compound; space group; theory; formation enthalpy [eV per atom]
ordered Mg0.2Zn0.8Se0.2Te0.8; Imm2; r2SCAN+D3(BJ); -0.66